Formula; Symmetry; System; Theory; Result
orthorhombic silicon(IV) selenide; -; Si-site Al, under +1% of biaxial strain in the (100) plane, 8.33% Al; rev-vdW-DF2; "unit-cell parameter a 5.877 Å; lattice constant b 9.511 Å; c lattice constant 5.953 Å; average of the 4 shortest interatomic distances from the doping site 2.412 Å; ΔV_atom/V_atom -1.078 %"
Sr2NiTeO6; I4/m; -; GGA-PBE; "unit-cell parameter a 5.595 Å; c lattice constant 8.187 Å"